DFT results

compound, space group, system, theory, density of states within about 0.4 eV of the Fermi level [states/eV per atom]
Ta2WMoS8, Pmm2, "neutral Ta interstitial, 24-atom cell", PBE+D3(BJ), 0.229